Calculated properties

With DFT (LDA), we obtain for trigonal YAlN2 (space group No. 156) (-3% [1-100] uniaxial strain) a strain-induced change in total energy of 5.090 meV/atom and a σ_uniaxial (tensile > 0) of -3.873 GPa.

With DFT-PBEsol, we obtain for orthorhombic MgZnSSe (space group No. 25) (ε_biax = +2% in the (001) plane, all other strains zero) a strain-induced change in total energy of 6.104 meV/atom and a direction-averaged in-plane stress σip (positive for tension) of 2.414 GPa.

Calculations on triclinic Be2Al2Si2P5N (space group No. 1) (-3.6% [100] uniaxial strain, lateral dimensions fixed) with DFT-PBEsol yield a strain-induced change in total energy of 12.95 meV/atom and a σ_uniaxial (tensile > 0) of -7.447 GPa.

Calculations on Ba2BiTaO6 (space group C2/m) (+2% uniaxial strain along [001], other dimensions held) with BEEF-vdW yield a strain-induced change in total energy of 3.847 meV/atom and a σ_uniaxial (tensile > 0) of 4.021 GPa.

Calculations on trigonal InGa3P3Sb (space group No. 156) ((11-20) in-plane biaxial strain of -1.6%) with HSEsol+SOC yield a strain-induced change in total energy of 6.249 meV/atom and a direction-averaged in-plane stress σip (positive for tension) of -2.727 GPa.

With PET-OMat-S (machine-learned potential), we obtain for MgHgSe2 (space group P-4m2) (+3.6% biaxial strain in the (001) plane) a strain-induced change in total energy of 8.957 meV/atom and a direction-averaged in-plane stress σip (positive for tension) of 1.376 GPa.

With DFT-r2SCAN, we obtain for Ca2BiBr (space group R-3m) (+2% uniaxial strain along [0001], other dimensions held) a strain-induced change in total energy of 1.435 meV/atom and a σ_uniaxial (tensile > 0) of 0.692 GPa.

Calculations on cubic V3W5 (space group No. 229) ((110) in-plane biaxial strain of -0.75%) with PET-OMat-S (machine-learned potential) yield a strain-induced change in total energy of 1.793 meV/atom and a direction-averaged in-plane stress σip (positive for tension) of -2.600 GPa.

With DFT-r2SCAN, we obtain for orthorhombic InAl3P3As (space group No. 25) ((001) in-plane biaxial strain of +0.75%) a strain-induced change in total energy of 0.941 meV/atom and a direction-averaged in-plane stress σip (positive for tension) of 0.894 GPa.

With MACE-MPA-0 (machine-learned potential), we obtain for Hf4TaW3Si4 (space group I-42m) (-1.5% biaxial strain in the (001) plane) a strain-induced change in total energy of 10.07 meV/atom and a direction-averaged in-plane stress σip (positive for tension) of -6.332 GPa.

Calculations on tetragonal Zn2SeTe (space group No. 115) (+1.5% [001] uniaxial strain, lateral dimensions fixed) with Stillinger-Weber (force field) yield a strain-induced change in total energy of 1.807 meV/atom and a σ_uniaxial (tensile > 0) of 1.492 GPa.

Calculations on chalcopyrite zinc germanium diarsenide ((001) in-plane biaxial strain of +1.2%) with Hartree-Fock yield a strain-induced change in total energy of 2.499 meV/atom and a direction-averaged in-plane stress σip (positive for tension) of 1.385 GPa.

With DFT-PBEsol, we obtain for orthorhombic Au2ZnSiS4 (space group No. 31) ((001) in-plane biaxial strain of -3.6%) a strain-induced change in total energy of 9.598 meV/atom and a direction-averaged in-plane stress σip (positive for tension) of -2.483 GPa.

Calculations on Al5P4Sb (space group R3m) (+1% biaxial strain in the (0001) plane) with PET-OMAD-S (machine-learned potential) yield a strain-induced change in total energy of 2.058 meV/atom and a direction-averaged in-plane stress σip (positive for tension) of 1.469 GPa.

With DFT-PBEsol, we obtain for orthorhombic bismuth indate (BiInO3) (space group No. 33) ((010) in-plane biaxial strain of +1.5%) a strain-induced change in total energy of 3.156 meV/atom and a direction-averaged in-plane stress σip (positive for tension) of 2.381 GPa.

With DFT-PBEsol, we obtain for rhombohedral CsClF6 (space group No. 166) (+2% [11-20] uniaxial strain) a strain-induced change in total energy of 0.225 meV/atom and a σ_uniaxial (tensile > 0) of 0.189 GPa.

With DFT-PBEsol, we obtain for tetragonal Fr4Na4Te3Se (space group No. 107) (+1% [110] uniaxial strain) a strain-induced change in total energy of 0.284 meV/atom and a σ_uniaxial (tensile > 0) of 0.233 GPa.

Calculations on K2NiF4-type calcium orthosilicate (space group No. 139) (+2.4% [110] uniaxial strain) with MACE-MPA-0+D3(BJ) (machine-learned potential) yield a strain-induced change in total energy of 5.489 meV/atom and a σ_uniaxial (tensile > 0) of 6.662 GPa.

Calculations on trigonal AlSnTe3 (space group No. 162) (ε_biax = +2% in the (0001) plane, all other strains zero) with r²SCAN+rVV10 yield a strain-induced change in total energy of 8.898 meV/atom and a direction-averaged in-plane stress σip (positive for tension) of 2.112 GPa.

Calculations on rhombohedral Mg2Hg2Se3Te (space group No. 160) (ε_biax = +2% in the (11-20) plane, all other strains zero) with DFT-PBEsol yield a strain-induced change in total energy of 7.059 meV/atom and a direction-averaged in-plane stress σip (positive for tension) of 1.875 GPa.

Calculations on tetragonal Sc3InN4 (space group No. 123) (+1.5% [001] uniaxial strain, lateral dimensions fixed) with DFT-PBEsol yield a strain-induced change in total energy of 2.621 meV/atom and a σ_uniaxial (tensile > 0) of 4.821 GPa.

With r²SCAN+D3(BJ), we obtain for WMoS3Se (space group P3m1) (+3.6% uniaxial strain along [0001], other dimensions held) a strain-induced change in total energy of 2.949 meV/atom and a σ_uniaxial (tensile > 0) of 1.428 GPa.

With DFT-PBEsol, we obtain for trigonal In4Al2AsSb5 (space group No. 156) ((0001) in-plane biaxial strain of -2%) a strain-induced change in total energy of 8.166 meV/atom and a direction-averaged in-plane stress σip (positive for tension) of -2.116 GPa.

With AM05, we obtain for monoclinic Mg2ZnCdTe4 (space group No. 6) ((001) in-plane biaxial strain of +1.2%) a strain-induced change in total energy of 1.696 meV/atom and a direction-averaged in-plane stress σip (positive for tension) of 0.671 GPa.

With MACE-MPA-0 (machine-learned potential), we obtain for Ir4P4Te3S (space group R3) (+3% biaxial strain in the (0001) plane) a strain-induced change in total energy of 26.53 meV/atom and a direction-averaged in-plane stress σip (positive for tension) of 7.250 GPa.

Calculations on cubic barium aluminum niobate (Ba2AlNbO6) (space group No. 225) (+2.4% [111] uniaxial strain) with DFT-r2SCAN yield a strain-induced change in total energy of 7.141 meV/atom and a σ_uniaxial (tensile > 0) of 7.438 GPa.

Calculations on orthorhombic Ba3Sn2O7 (space group No. 65) (ε_biax = +2% in the (001) plane, all other strains zero) with rigid-ion Morse (force field) yield a strain-induced change in total energy of 8.024 meV/atom and a direction-averaged in-plane stress σip (positive for tension) of 3.996 GPa.

With DFT-r2SCAN, we obtain for cubic VFeSb (space group No. 216) (+1.5% [001] uniaxial strain) a strain-induced change in total energy of 2.763 meV/atom and a σ_uniaxial (tensile > 0) of 3.719 GPa.

Calculations on GaAlPAs (space group R3m) (-3% uniaxial strain along [0001], other dimensions held) with PET-MAD-S 1.6+D3(BJ) (machine-learned potential) yield a strain-induced change in total energy of 9.444 meV/atom and a σ_uniaxial (tensile > 0) of -4.871 GPa.

Calculations on tetragonal YSc2InN4 (space group No. 99) (ε_biax = +2.25% in the (001) plane, all other strains zero) with MS0 yield a strain-induced change in total energy of 12.98 meV/atom and a direction-averaged in-plane stress σip (positive for tension) of 8.606 GPa.

Calculations on monoclinic Cs2Al2P2S (space group No. 12) ((001) in-plane biaxial strain of -1%) with PBEsol+D3(BJ) yield a strain-induced change in total energy of 1.505 meV/atom and a direction-averaged in-plane stress σip (positive for tension) of -0.920 GPa.

Calculations on delafossite LaCuO2 ((0001) in-plane biaxial strain of +2.4%) with DFT-PBEsol yield a strain-induced change in total energy of 10.62 meV/atom and a direction-averaged in-plane stress σip (positive for tension) of 3.913 GPa.